Computed values

With rev-vdW-DF2, we obtain for the surface reaction CHC(CF3)(O)O_ads → CF3C(O)O_ads + CH_ads over Ir(100) (remark: this method missed its lab check) an activation barrier from the adsorbed reactant of 0.57 eV.
Calculations on the reaction Mo((CH3)3CN)2(N(CH3)2)2* → Mo((CH3)3CN)(N(CH3)2)2* + (CH3)3CN* on Mo(321) precovered with 9.0 NH per nm² (1.67 nm² cell) with RPBE//rev-vdW-DF2 (remark: the layer rearranges into a higher form than its reference, and a lower one may exist; it may split as it lands; the barrier may be far too high, as the path may not begin at the reactant's lowest pose; the search may have missed a lower arrangement of the layer; DFT didn't follow the whole path; the reactant is unbound in this method, so this means little) yield an activation barrier from the adsorbed reactant of 3.19 eV.
Calculations on the reaction AlCl3* → AlCl2* + Cl* on Al-terminated RuAl(100) precovered with 11.2 CO per nm² (1.07 nm² cell) with rev-vdW-DF2 (remark: this method missed its lab check on clean surfaces' barriers; it may split as it lands; the saddle has no imaginary mode on a rigid slab; the layer rearranges into a higher form than its reference, and a lower one may exist) yield an activation barrier from the adsorbed reactant of 1.54 eV.
With r2SCAN+rVV10//rev-vdW-DF2, we obtain for SiHBr3* → SiBr3* + H* on the Si/Ti-terminated C54-TiSi2(131) surface (lattice parameters a < b < c) (remark: the same calculation in rev-vdW-DF2 missed its lab check; it probably has a faster way to split) an activation barrier from the adsorbed reactant of 0.11 eV and an energy of the transition state relative to the gas-phase reactant of -1.10 eV.
Calculations on the reaction Al(N(CH3)2)3* → Al(N(CH3)2)2* + N(CH3)2* on Al/Sc-terminated Al3Sc(111) precovered with 2.0 acac per nm² (2.03 nm² cell, acac: acetylacetonate) with optB88-vdW//rev-vdW-DF2 (remark: the same calculation in rev-vdW-DF2 missed its lab check on clean surfaces' barriers; the layer rearranges into a higher form than its reference, and a lower one may exist) yield an activation barrier from the adsorbed reactant of 0.79 eV.
With rev-vdW-DF2, we obtain for N2O* → N2* + O* on Rh(111) precovered with 9.9 CO/nm² (slab area 1.01 × 10⁻¹⁴ cm² per cell) (remark: this method missed its lab check on clean surfaces' barriers; the saddle is mainly another motion than the bond's breaking) an activation barrier from the adsorbed reactant of 0.91 eV, a reverse activation barrier from the separately adsorbed products of 2.65 eV, an energy of the transition state relative to the gas-phase reactant of 0.36 eV and an energy of the transition state less that on the clean surface, both relative to the gas of 0.76 eV.
Calculations on the HCOOH* → HCO* + OH* elementary step on ruthenium (0001) with 2.5 acac ligands per square nanometre (1.59 nm² cell, acac: acetylacetonate) with optB88-vdW//rev-vdW-DF2 (remark: the same calculation in rev-vdW-DF2 missed its lab check on clean surfaces' barriers) yield an activation barrier from the adsorbed reactant of 0.08 eV.
Calculations on the reaction MoBr4* → MoBr3* + Br* on Si-terminated Mo3Si(110) precovered with 8.9 Si per nm² (1.35 nm² cell) with optB88-vdW//rev-vdW-DF2 (remark: the same calculation in rev-vdW-DF2 missed its lab check on clean surfaces' barriers; an adsorbed state may be short-lived; the saddle has no imaginary mode on a rigid slab) yield an activation barrier from the adsorbed reactant of 0.00 eV.
With RPBE//rev-vdW-DF2, we obtain for the reaction CH3OH* → CH3O* + H* on Si/Ti-terminated Ti5Si3(0001) (remark: the program warned about an electronic state; the saddle is mainly another motion than the bond's breaking) an activation barrier from the adsorbed reactant of 0.36 eV and an energy of the transition state relative to the gas-phase reactant of -0.16 eV.
With rev-vdW-DF2, we obtain for the elementary step AlH(CH3)* → Al(CH3)* + H* on the Al/Cu-terminated θ-CuAl2(101) surface (remark: this method missed its lab check) an activation barrier from the adsorbed reactant of 0.31 eV.
With RPBE//rev-vdW-DF2, we obtain for the surface reaction N(CH3)2* → CH3NCH2* + H* over η2-CuAl(001) (Al/Cu termination, b < c < a setting) (remark: the barrier may be too low, as DFT didn't follow the whole path) an activation barrier from the adsorbed reactant of 0.82 eV.
Calculations on the reaction Co(tmeda)Cl* → Co(tmeda)* + Cl* on Co/Si-terminated CoSi2(110) (tmeda: tetramethylethylenediamine) with RPBE//rev-vdW-DF2 (remark: only an estimate, as no saddle converged) yield an activation barrier from the adsorbed reactant of 0.18 eV.
Calculations on the reaction Ni(tmeda)* → Ni* + tmeda* on Si-terminated NiSi2(111) precovered with 15.6 Ni per nm² (1.15 nm² cell, tmeda: tetramethylethylenediamine) with r2SCAN+rVV10//rev-vdW-DF2 (remark: the same calculation in rev-vdW-DF2 missed its lab check on clean surfaces' barriers; the barrier may be too high, as the path starts above the reactants' lowest state; the saddle has no imaginary mode on a rigid slab; the program warned about an electronic state) yield an activation barrier from the adsorbed reactant of 0.65 eV, a reverse activation barrier from the separately adsorbed products of 0.69 eV and an energy of the transition state less that on the clean surface, both relative to the gas of 0.45 eV.
Calculations on MoI4* → MoI3* + I* on H-precovered, Si-terminated tetragonal MoSi2(112) (7.3 H/nm²) (slab area 1.24 × 10⁻¹⁴ cm² per cell) with optB88-vdW//rev-vdW-DF2 (remark: the same calculation in rev-vdW-DF2 missed its lab check on clean surfaces' barriers; the surface itself rearranges; the layer rearranges into a higher form than its reference, and a lower one may exist; it may split as it lands) yield an activation barrier from the adsorbed reactant of 0.08 eV.